Computed values

1. orthorhombic CrK2Se2 (Immm, orthorhombic): DFT-HSE06 theoretical band gap 2.61 eV
2. Zr4Mn5Ni3 (Amm2): DFT-r2SCAN theoretical band gap 0.00 eV
3. cubic GaBa2SbO6 (Fm-3m, cubic): an optimally tuned hybrid with spin-orbit coupling theoretical band gap 2.70 eV
4. orthorhombic PdK2Se2 (Immm, orthorhombic): DD-r2SCANH with spin-orbit coupling theoretical band gap 2.02 eV
5. θ-Al2O3: DFT-HSE06 theoretical band gap 6.57 eV [lab value: band gap 7.4 eV (θ)]
6. HgXe (Pm-3m): DFT-HSE06 theoretical band gap 3.87 eV
7. monoclinic Fe4Cu2Rb4O9 (C2, monoclinic): DFT-r2SCAN theoretical band gap 2.23 eV
8. rhombohedral NaSbTeSe (R3m, rhombohedral): HSE06+D3 theoretical band gap 1.37 eV